r2SCAN predicts that TiPb3O5 (space group No. 62) has a density of 7.79 g/cm³, an energy above competing phases of 153 meV/atom and a cohesive energy of 4.85 eV/atom. r2SCAN predicts that the (101) surface plane of AlCd2AgO4 (space group No. 121) has an ionization potential of 5.85 eV.